Computed values

[HSE06 hybrid DFT] zinc-blende GaAs, manganese-on-gallium substitution, charge -1, spin 5/2, about Td symmetry, nucleus: As with 4 Ga at 2.45 to 2.46 Å, 10.13 Å from the atom with the most spin, mean of 12 alike (remark: the isotropic part lacks core polarization; in a test radical the isotropic part was over 25% off the all-electron value): principal ⁷⁵As hyperfine value (smallest in size) = 0.74 MHz, principal ⁷⁵As hyperfine value (middle in size) = 0.75 MHz, principal ⁷⁵As hyperfine value (largest in size) = 0.95 MHz